Computed values

* H/Si₀.₅Ge₀.₅(100)-(2×1) (1 H per dimer atom) + HF (1.6 nm⁻²), recoil ejection of SiF2 from the surface, kick along the outward normal to the group SiF2 as a whole, which has 1 Si-Si and 1 Si-Ge bonds to the surface and whose Si lies 1.45 Å below the highest atom, 1.22 nm² cell at 0 K: DFT (r2SCAN) length of its Si-Si bond to the surface (before the kick) 2.34 Å, Si–Ge distance (bond to the surface, before recoil) 2.37 Å, mean Si-F bond length within the group (before the kick) 1.60 Å, net Bader charge on the group before the kick -0.08 e
* HF-treated Si(111) (starting termination of one H per top Si, uptake of 5.2 HF per nm²), recoil ejection of SiF3 from the surface, surface-normal impulse toward the vacuum on all of SiF₃, linked to the slab by 1 Si–Si bond, its Si located 1.13 Å below the uppermost atom, 1.15 nm² cell at 0 K: DFT (r2SCAN) length of its Si-Si bond to the surface (before the kick) 2.33 Å, mean Si-F bond length within the group (before the kick) 1.59 Å, net Bader charge on the group before the kick -0.44 e